{"compound": "BaSrTi₂O₆", "space_group": "I4mm", "system": "(001) plane strained biaxially by -2.4%", "method": "DFT-r2SCAN", "cell volume per atom [Å3/atom]": 12.3}
{"compound": "tetragonal SrTiO₃", "space_group": "I4/mcm", "system": "(001) plane strained biaxially by -2%", "method": "MACE-MPA-0+D3(BJ) (machine-learned potential)", "E_strain [meV atom⁻¹]": 9.612, "mean in-plane normal stress in the tension-positive convention [GPa]": -6.530}